[DFT-r2SCAN] Zr₂RuGa₈ (space group #123): Ga 4p electron count per atom (filled states) = 2.0, E_F-referenced center of mass of the occupied Ga 4p partial DOS = -4.07 eV